Computed values

We ran r²SCAN+rVV10 on Ba6Pt2Br3Cl (space group C2/m) and found that its EFG V$_{zz}$ (Cl) is -1.07 ×10²¹ V/m², its η of the EFG at Cl is 0.35, its absolute value of the nuclear quadrupole coupling constant of chlorine is 2.12 MHz and its highest-frequency Cl NQR line is 1.08 MHz.
When PbBeSiO$_{4}$ (space group Cm, #8) is calculated with r2SCAN, the EFG V$_{zz}$ (Si) is 0.90 ×10²¹ V/m² and the η of the EFG at Si is 0.54.
We ran r²SCAN+U on BiCuCr$_{2}$O$_{8}$ (space group I-4m2, #119) and found that its EFG V$_{zz}$ (Bi) is 12.2 ×10²¹ V/m², its η of the EFG at Bi is 0.00, its absolute value of the nuclear quadrupole coupling constant of bismuth is 124 MHz, its highest-frequency Bi NQR line is 20.7 MHz, its EFG V$_{zz}$ (Cu) is -0.33 ×10²¹ V/m² and its η of the EFG at Cu is 0.00.
We ran r2SCAN on Pa3WN7 (space group C2221) and found that its EFG V$_{zz}$ (W) is -22.8 ×10²¹ V/m² and its η of the EFG at W is 0.60.
When La2RhAg (space group R3m) is calculated with r2SCAN, the EFG V$_{zz}$ (Rh) is -4.68 ×10²¹ V/m², the η of the EFG at Rh is 0.00, the EFG V$_{zz}$ (Ag) is -1.21 ×10²¹ V/m² and the η of the EFG at Ag is 0.00.
When MnNb$_{4}$Te$_{8}$ (space group P6$_{3}$/mmc, #194) is calculated with r²SCAN+rVV10, the EFG V$_{zz}$ (Mn) is -1.70 ×10²¹ V/m², the η of the EFG at Mn is 0.00, the absolute value of the nuclear quadrupole coupling constant of manganese is 13.6 MHz and the highest-frequency Mn NQR line is 4.07 MHz.
When ordered Rb$_{2}$Te$_{0.8}$S$_{0.2}$ (space group I4/m, #87) is calculated with r²SCAN+rVV10, the EFG V$_{zz}$ (Te) is -1.04 ×10²¹ V/m², the η of the EFG at Te is 1, the EFG V$_{zz}$ (S) is 0.015 ×10²¹ V/m², the η of the EFG at S is 0.00, the absolute value of the nuclear quadrupole coupling constant of sulfur is 0.026 MHz and the highest-frequency S NQR line is 0.013 MHz.
When La$_{6}$CoRhIn$_{2}$ (space group P-1, #2) is calculated with r2SCAN, the EFG V$_{zz}$ (Co) is -8.52 ×10²¹ V/m², the η of the EFG at Co is 0.04, the absolute value of the nuclear quadrupole coupling constant of cobalt is 86.5 MHz, the highest-frequency Co NQR line is 18.5 MHz, the EFG V$_{zz}$ (Rh) is 1.92 ×10²¹ V/m² and the η of the EFG at Rh is 0.36.